DFT results

[DFT (PBE)] Sr₂MgReO₆ in Fm3̄m, neutral missing Mg atom, 40-atom supercell, elemental reference states (remark: doubtful): E_f = 3.97 eV
[DFT (PBE)] ZnSnN₂ in R3m, neutral missing N atom (next to 3 Sn and 1 Zn), 28-atom supercell, elemental reference states: E_f = 1.25 eV
[PET-OMat-S (machine-learned potential)] GeSi₃ in P3m1, neutral missing Ge atom, (0001) biaxial strain ε = -1.5%, 36-atom cell, Si-rich limit: E_f = 3.19 eV
[DFT (r2SCAN)] HfZrTi₂Si₈ in Amm2, neutral missing Si atom (site 6 of 6), 36-atom supercell, elemental reference states: E_f = 1.40 eV
[PET-OMat-S (machine-learned potential)] Zn₂GaAl₃O₈ in R3̄m, neutral missing Zn atom, 28-atom supercell, elemental reference states: E_f = 6.15 eV
[PET-OMat-S (machine-learned potential)] Si₄CGe₃ in Cm, neutral missing Si atom (site 1 of 4), 32-atom supercell, elemental reference states: E_f = 1.36 eV
[SevenNet-l3i5 (machine-learned potential)] Ti3CN2 in Immm, neutral N-on-C antisite, 30-atom cell, from the pure elements: E_f = -1.68 eV
[SevenNet-l3i5 (machine-learned potential)] double perovskite Ba₂LiOsO₆, neutral H at an interstitial site, 30-atom supercell, elemental reference states: E_f = -0.48 eV
[MACE-MPA-0+D3(BJ) (machine-learned potential)] TiSnS3Se in P3m1, neutral S vacancy (site 1 of 3), under +1.6% of biaxial strain in the (0001) plane, 24-atom cell, from the pure elements (remark: doubtful: the cells may differ in a second way, such as a distortion that only some of them made, so their differences needn't come from the stated change): E_f = 1.86 eV
[SevenNet-l3i5 (machine-learned potential)] FePd in R-3m, neutral Pd vacancy, 32-atom cell, Fe-rich: E_f = 1.41 eV
[DFT (PBE)] TiTaAl₂ in Pmmm, neutral missing Ti atom, 32-atom supercell, elemental reference states (remark: doubtful: it includes the strain energy of another functional's geometry): E_f = 1.90 eV
[PET-OMat-S+D3(BJ) (machine-learned potential)] Mo₃WS₅Se₃ in P3m1, neutral S antisite on the Se site (site 2 of 3), 36-atom supercell, elemental reference states: E_f = -0.52 eV
[DFT (r2SCAN)] NbSi₃C₄ in P3m1, neutral missing C atom (site 2 of 4), 32-atom supercell, elemental reference states: E_f = 2.32 eV
[DFT (PBEsol)] PdCu4Al4Sn in Cm, neutral Sn interstitial, 30-atom cell, from the pure elements: E_f = 2.76 eV
[r2SCAN+SOC] TiMo₂Si₆ in C222, neutral missing Mo atom, 36-atom supercell, elemental reference states (remark: doubtful: it includes the strain energy of another functional's geometry): E_f = 3.56 eV
[PET-OMat-S (machine-learned potential)] GeSi₅ in P3̄m1, neutral Cu at an interstitial site, Ge-rich environment, 48 atoms per supercell: E_f = 1.59 eV
[PET-OMAD-S+D3(BJ) (machine-learned potential)] 3C-SiC in F4̄3m, neutral H at an interstitial site, C-rich environment, 54 atoms per supercell: E_f = 1.51 eV
[AM05] tetragonal PbTiO₃, neutral missing Pb atom, +2% biaxial (001) strain, 40-atom supercell, elemental reference states (remark: doubtful: it includes the strain energy of another functional's geometry): E_f = 4.34 eV
[PET-OMat-S (machine-learned potential)] Sb2Se2Te in R-3m, neutral Se-on-Te antisite, 35-atom cell, from the pure elements (remark: doubtful: it includes the strain energy of another functional's geometry): E_f = -0.47 eV
[DFT (PBEsol)] TaTi₃Si₄ in Pmmm, neutral missing Ta atom, 32-atom supercell, elemental reference states: E_f = 1.27 eV
[vdW-DF-cx] W₂MoSi₆ in C2/m, neutral missing Si atom (next to 5 Si and 5 W), 27-atom supercell, elemental reference states (remark: doubtful: it includes the strain energy of another functional's geometry): E_f = 3.05 eV
[DFT (PBEsol)] Cu₂ZnHfS₄ in I4̄, neutral Zn antisite on the Hf site, 32-atom supercell, elemental reference states: E_f = 2.85 eV
[rev-vdW-DF2] Pt₇PdGeSi₇ in Pm, neutral missing Si atom (site 4 of 5), 32-atom supercell, elemental reference states (remark: doubtful: it includes the strain energy of another functional's geometry): E_f = 0.97 eV
[MACE-MPA-0 (machine-learned potential)] C1b AuMnSn, neutral missing Sn atom, 24-atom supercell, elemental reference states: E_f = 1.75 eV